aqueous cleavage of the B-N bond of B(NH2)(OH)-NHB(NH2)2 (a cluster model of boron nitride) by OH⁻, 1 M etchant, 3 more waters treated explicitly, associative channel by LC-ωPBE-D3(BJ)/SMD//B3LYP-D4 (remark: this method missed its lab check) => Gibbs free energy barrier at 25 °C (largest rise from the reactants or any preceding minimum) 90.2 kJ/mol, decadic logarithm of the Eyring–Polanyi rate per bond in s⁻¹ at 25 °C with etchant at 1 mol dm⁻³ -3.0
aqueous cleavage of the Y-O bond of Y(OH)2(H2O)-OSi(OH)3 (a cluster model of a silicate of Y) by water, hydrolysis pathway, in pure water, 3 extra water molecules treated explicitly by ωB97M-V/SMD//B3LYP-D4 (remark: this method missed its lab check; the metal has fewer neighbors than in many solids, so may react far more easily than its film; the metal may hold too few waters; ωB97M-V's barriers on metals are below measured ones; forms with a further bridge, which can be much lower, were left out) => Gibbs free energy barrier at 25 °C (largest rise from the reactants or any preceding minimum) 48.5 kJ/mol, lg(k/s⁻¹) per bond from Eyring theory in pure H2O at 25 °C 4.3
the aqueous cleavage of the Si-O bond of SiF3-OSi(OH)3 (a cluster model of SiO2) by two HF, 3 further explicit waters, etchant at 1 mol/L, its parts already together, an alternative to the lowest path found, associative path by r2SCAN-D4/SMD//B3LYP-D4 (remark: this method missed its lab check) => Gibbs free energy barrier at 25 °C (largest rise from the reactants or any preceding minimum) 30.1 kJ/mol
aqueous cleavage of the Hf-O bond of Hf(OH)3-OTi(OH)3 (a cluster model of doped or mixed HfO2) by F⁻, 3 extra explicit H2O, [etchant] = 1 M, incoming ligand coordinates to the metal first by ωB97M-V/SMD//B3LYP-D4 (remark: this method missed its lab check; the metal has fewer neighbors than in many solids, so may react far more easily than its film; the metal may hold too few waters; ωB97M-V's barriers on metals are below measured ones; forms with a further bridge, which can be much lower, were left out) => Gibbs free energy barrier at 25 °C (largest rise from the reactants or any preceding minimum) 63.4 kJ/mol, decadic logarithm of the Eyring–Polanyi rate per bond in s⁻¹ at 25 °C with etchant at 1 mol dm⁻³ 1.7
the aqueous cleavage of the B-F bond of [B(OH)3-F]⁻ by water (helped by HF), 3 further explicit waters, etchant at 1 mol/L, an alternative to the lowest path found, dissociative path by ωB97M-V/C-PCM//B3LYP-D4 (remark: this method missed its lab check) => Gibbs free energy barrier at 25 °C (largest rise from the reactants or any preceding minimum) 33.0 kJ/mol
aqueous cleavage of the Ti-N bond of Ti(NH2)3-NHTi(NH2)3 (a cluster model of a nitrogen-rich nitride of Ti) by HO2⁻ (keeping its O-O bond), 3 extra explicit H2O, [etchant] = 1 M, direct route, no adduct by LC-ωPBE-D3(BJ)/SMD//B3LYP-D4 (remark: this method missed its lab check; the metal has fewer neighbors than in many solids, so may react far more easily than its film; the metal may hold too few waters; ωB97M-V's barriers on metals are below measured ones; forms with a further bridge, which can be much lower, were left out) => Gibbs free energy barrier at 25 °C (largest rise from the reactants or any preceding minimum) 40.8 kJ/mol, decadic logarithm of the Eyring–Polanyi rate per bond in s⁻¹ at 25 °C with etchant at 1 mol dm⁻³ 5.6
aqueous-phase Si–Cl scission of SiH3-Cl by the HF2⁻ ion, 1 M etchant, 3 more waters treated explicitly, associative channel by LC-ωPBE-D3(BJ)/SMD//B3LYP-D4 (remark: this method missed its lab check; rough, as its top isn't a saddle) => Gibbs free energy barrier at 25 °C (largest rise from the reactants or any preceding minimum) 25.4 kJ/mol, decadic logarithm of the Eyring–Polanyi rate per bond in s⁻¹ at 25 °C with etchant at 1 mol dm⁻³ 8.3
the aqueous cleavage of the Si-C bond of Si(CH3)3-CH3 (a cluster model of a low-k organosilicate) by F⁻, 3 further explicit waters, etchant at 1 mol/L, direct path with no adduct by LC-ωPBE-D3(BJ)/SMD//B3LYP-D4 (remark: this method missed its lab check; B3LYP-D4 and ωB97M-V disagree, so the saddle may be misplaced) => Gibbs free energy barrier at 25 °C (largest rise from the reactants or any preceding minimum) 214.1 kJ/mol, decadic logarithm of the Eyring–Polanyi rate per bond in s⁻¹ at 25 °C with etchant at 1 mol dm⁻³ -24.7
reaction SiH2(OH)-SiH2OH + HF2⁻ (Si-Si cleavage, aqueous, Si cluster model), 1 M etchant, 3 more waters treated explicitly, associative channel by PBE0-D3(BJ)/SMD//B3LYP-D4 (remark: this method missed its lab check) => Gibbs free energy barrier at 25 °C (largest rise from the reactants or any preceding minimum) 68.6 kJ/mol, decadic logarithm of the Eyring–Polanyi rate per bond in s⁻¹ at 25 °C with etchant at 1 mol dm⁻³ 0.8
acid hydrolysis of the Si–N bond in the silicon nitride cluster model Si(NH2)3-N(SiH3)2 by H3O⁺ in aqueous solution, 1 M etchant, 3 more waters treated explicitly, associative channel by PBE0-D3(BJ)/SMD//B3LYP-D4 (remark: this method missed its lab check; probably overstates the barrier, as another protonated group would leave first; ωB97M-V's Si-N barriers are far below those from measured etch rates) => Gibbs free energy barrier at 25 °C (largest rise from the reactants or any preceding minimum) 73.6 kJ/mol, decadic logarithm of the Eyring–Polanyi rate per bond in s⁻¹ at 25 °C with etchant at 1 mol dm⁻³ -0.1
wet-etch reaction in which HF in water breaks the Si-Si bond of silicon modeled as a Si(OH)F2-SiH3 cluster, 1 M etchant, 3 more waters treated explicitly, associative channel by ωB97M-V/SMD//B3LYP-D4 (remark: this method missed its lab check) => Gibbs free energy barrier at 25 °C (largest rise from the reactants or any preceding minimum) 96.4 kJ/mol, decadic logarithm of the Eyring–Polanyi rate per bond in s⁻¹ at 25 °C with etchant at 1 mol dm⁻³ -4.1, log_10 of the per-bond second-order Eyring rate constant (M⁻¹ s⁻¹) at 25 °C in the dilute limit -4.1
B–O hydrolysis assisted by HF(aq) in borosilicate glass modeled as the B(OH)2–OSi(OH)3 cluster, 1 M etchant, 3 more waters treated explicitly, associative channel by ωB97M-V/SMD//B3LYP-D4 (remark: this method missed its lab check) => Gibbs free energy barrier at 25 °C (largest rise from the reactants or any preceding minimum) 55.9 kJ/mol, decadic logarithm of the Eyring–Polanyi rate per bond in s⁻¹ at 25 °C with etchant at 1 mol dm⁻³ 3.0, log_10 of the per-bond second-order Eyring rate constant (M⁻¹ s⁻¹) at 25 °C in the dilute limit 3.0
reaction of H3PO4 with InCl2(H2O)–SbH2 (model compound for InSb) that cleaves the In–Sb linkage in aqueous solution, 3 extra explicit H2O, [etchant] = 1 M, incoming ligand coordinates to the metal first by r2SCAN-D4/SMD//B3LYP-D4 (remark: this method missed its lab check; the metal has fewer neighbors than in many solids, so may react far more easily than its film; the metal may hold too few waters; ωB97M-V's barriers on metals are below measured ones) => Gibbs free energy barrier at 25 °C (largest rise from the reactants or any preceding minimum) 99.0 kJ/mol, decadic logarithm of the Eyring–Polanyi rate per bond in s⁻¹ at 25 °C with etchant at 1 mol dm⁻³ -4.5
wet-etch step in which aqueous HF2⁻ with NH4⁺ cleaves the Ge-Ge bond of GeH2(GeH3)-GeH3 (cluster model of Ge), direct mechanism without adduct formation, not the lowest-energy route found, 3 extra explicit waters, 1 mol L⁻¹ pre-associated etchant by ωB97M-V/C-PCM//B3LYP-D4 (remark: this method missed its lab check; rough, as a constrained structure stands in for a saddle; ωB97M-V's barriers for Ge and SiGe are far above those from measured etch rates) => Gibbs free energy barrier at 25 °C (largest rise from the reactants or any preceding minimum) 169.0 kJ/mol
the aqueous cleavage of the Si-O bond of Si(OSi(OH)3)2(OH)-OSi(OH)3 (a cluster model of SiO2) by OH⁻, 3 further explicit waters, etchant at 1 mol/L, an alternative to the lowest path found, associative path by PBE0-D3(BJ)/SMD//B3LYP-D4 (remark: this method missed its lab check) => Gibbs free energy barrier at 25 °C (largest rise from the reactants or any preceding minimum) 76.9 kJ/mol
aqueous cleavage of the Al-O bond of [Al(OH)(H2O)4-OH2]²⁺ by water, model with 3 extra explicit waters, water-for-water substitution in pure water by ωB97M-V/C-PCM//B3LYP-D4 (remark: this method missed its lab check; continuum solvation is poor at so high a charge; ωB97M-V's barriers on metals are below measured ones) => Gibbs free energy barrier at 25 °C (largest rise from the reactants or any preceding minimum) 29.5 kJ/mol, lg(k/s⁻¹) per bond from Eyring theory in pure H2O at 25 °C 7.6
reaction of HF with ZrF3–OZr(OH)3 (model compound for ZrO2) that cleaves the Zr–O linkage in aqueous solution, extra explicit H2O: 3, etchant: 1 mol/L, path: alternative to lowest found, mechanism: metal binds incoming group first by LC-ωPBE-D3(BJ)/SMD//B3LYP-D4 (remark: this method missed its lab check; the metal has fewer neighbors than in many solids, so may react far more easily than its film; the metal may hold too few waters; ωB97M-V's barriers on metals are below measured ones; forms with a further bridge, which can be much lower, were left out) => Gibbs free energy barrier at 25 °C (largest rise from the reactants or any preceding minimum) 59.6 kJ/mol
reaction of NH3 with Si(OSiH3)F2–OSiH3 (model compound for SiO2) that cleaves the Si–O linkage in aqueous solution, 1 M etchant, 3 more waters treated explicitly, associative channel by PBE0-D3(BJ)/SMD//B3LYP-D4 (remark: this method missed its lab check) => free energy of activation ΔG_act (25 °C, max. rise from reactants or any prior minimum, even off-path) 63.7 kJ/mol, decadic logarithm of the Eyring–Polanyi rate per bond in s⁻¹ at 25 °C with etchant at 1 mol dm⁻³ 1.6
aqueous-phase Si–N bond breaking by HF in silicon nitride modeled by the SiH(OH)2-NHSiH3 cluster, associative alternative to the lowest reaction path identified, at 1 M etchant with 3 more explicit waters by ωB97M-V/C-PCM//B3LYP-D4 (remark: this method missed its lab check; ωB97M-V's Si-N barriers are far below those from measured etch rates) => Gibbs free energy barrier at 25 °C (largest rise from the reactants or any preceding minimum) 64.4 kJ/mol
the aqueous cleavage of the Si-N bond of Si(NHSiH3)2(NH2)-NH2 (a cluster model of silicon nitride) by HF with H3O⁺, 3 further explicit waters, etchant at 1 mol/L, its parts already together, an alternative to the lowest path found, associative path by ωB97M-V/SMD//B3LYP-D4 (remark: this method missed its lab check; ωB97M-V's Si-N barriers are far below those from measured etch rates) => Gibbs free energy barrier at 25 °C (largest rise from the reactants or any preceding minimum) 39.9 kJ/mol
the aqueous cleavage of the Sn-O bond of Sn(OH)3-OSn(OH)3 (a cluster model of SnO2) by two HF, 3 further explicit waters, etchant at 1 mol/L, its parts already together, a path on which the metal first binds the new group by LC-ωPBE-D3(BJ)/SMD//B3LYP-D4 (remark: this method missed its lab check; the metal has fewer neighbors than in many solids, so may react far more easily than its film; the metal may hold too few waters; ωB97M-V's barriers on metals are below measured ones; forms with a further bridge, which can be much lower, were left out) => Gibbs free energy barrier at 25 °C (largest rise from the reactants or any preceding minimum) 69.1 kJ/mol, log10 of the reaction rate per bond in 1/s from the Eyring equation at 25 °C with the preassociated etchant complex at 1 M 0.7
cleavage of the Si–O bond by aqueous OH⁻ in the Si(OH)2F-OSi(OH)3 cluster model of SiO2, 1 M etchant, 3 more waters treated explicitly, associative channel by LC-ωPBE-D3(BJ)/SMD//B3LYP-D4 (remark: this method missed its lab check) => Gibbs free energy barrier at 25 °C (largest rise from the reactants or any preceding minimum) 43.8 kJ/mol, decadic logarithm of the Eyring–Polanyi rate per bond in s⁻¹ at 25 °C with etchant at 1 mol dm⁻³ 5.1
aqueous cleavage of the B-N bond of B(NH2)(OH)-NHB(NH2)2 (a cluster model of boron nitride) by acid hydrolysis with H3O⁺, associative alternative to the lowest reaction path identified, at 1 M etchant with 3 more explicit waters by ωB97M-V/SMD//B3LYP-D4 (remark: this method missed its lab check) => Gibbs free energy barrier at 25 °C (largest rise from the reactants or any preceding minimum) 47.4 kJ/mol
aqueous cleavage of the Si-O bond of Si(OH)-O at a corner of the prism Si6O9, on the edge between its two triangles, whose other corners bear H (a cluster model of SiO2) by HF with H3O⁺, 3 further explicit waters, etchant at 1 mol/L, its parts already together, a second alternative to the lowest path found, associative path by LC-ωPBE-D3(BJ)/SMD//B3LYP-D4 (remark: this method missed its lab check) => Gibbs free energy barrier at 25 °C (largest rise from the reactants or any preceding minimum) 75.0 kJ/mol